Q: What does r2SCAN give for TiV5Pd2 [P-4m2]?
A: The interband part of Im ε(ω) at a photon energy of 0.5 eV is 107, the interband part of Im ε(ω) at a photon energy of 0.75 eV is 70, the interband part of Im ε(ω) at a photon energy of 1 eV is 60, the interband part of Im ε(ω) at a photon energy of 1.25 eV is 58, the interband part of Im ε(ω) at a photon energy of 1.5 eV is 49 and the interband part of Im ε(ω) at a photon energy of 2 eV is 31.

Q: What does r2SCAN+rVV10 give for Zr2Se3S3 [Pm]?
A: The bulk/shear modulus ratio is 1.77, the P-wave velocity V_P is 3.75 km/s, the transverse sound velocity is 2.13 km/s, the average speed of sound is 2.37 km/s, the Debye temperature is 248 K and the κ_ph,min is 0.55 W/m-K.

Q: What does r2SCAN give for Sc4BiSbN [Cmcm]?
A: The formation energy is -1.2 eV per atom.

Task: estimate the r2SCAN result for Ba₃B₂N₄ [Immm].
Answer: convex hull distance ΔE_hull 28 meV atom⁻¹, atomisation energy per atom 5.38 eV per atom and D_calc 4.77 g/cm^3

Q: What does r2SCAN give for L12 FePd₃ [Pm3̄m]?
A: The reflectivity for light of wavelength 450 nm is 65 %, the reflectivity for light of wavelength 550 nm is 67 %, the reflectivity for light of wavelength 633 nm is 68 % and the reflectivity for light of wavelength 650 nm is 68 %.

Task: estimate the HSE06 result for C₂₀H₁₁N₃ [P1̄].
Answer: calculated smallest direct band-gap energy E_g,dir 2.03 eV and calculated band-gap energy (incl. SOC) 1.96 eV

Task: estimate the r2SCAN+rVV10 shifted to the HSE06 gap result for cesium plutonium tin chloride (CsPuSnCl₆) [C2].
Answer: static index of refraction (electronic only) 1.68, ε_inf 2.83, refractive index at 589 nm 1.71, Δn (long-wavelength limit) 0.047, birefringence at 589 nm 0.052 and Abbe value 38

Q: What does r2SCAN+rVV10 shifted to the HSE06 gap give for LuGeTe₃ [P3̄1m]?
A: The calculated absorption onset relative to the band gap is 0.40 eV, the optical absorption edge at 10 μm⁻¹ (direct transitions only) is 2.25 eV, the direct absorption coefficient at 589 nm is 7.1 per μm and the η_max of an ideal 0.5 μm thick solar cell (direct transitions only) is 20.5 %.